| Formula | Case | Theory | Remark | Minimum bond length from adsorbed-species carbon to surface iridium [Å] | Internal C-H bond length of the adsorbate [Å] | Internal C-O bond length of the adsorbate [Å] | Internal O-H bond length of the adsorbate [Å] |
|---|---|---|---|---|---|---|---|
| CHOH adsorbate on Ir(111) precovered with acetylacetonate (acac) at an areal density of 3.1 nm⁻² | 1.61 nm² cell, acac: acetylacetonate | rev-vdW-DF2 | the layer rearranges into a lower form than its reference; the layer has a lower arrangement that the search missed; the search may have missed a lower arrangement of the layer | 2.01 | 1.09 | 1.37 | 1.00 |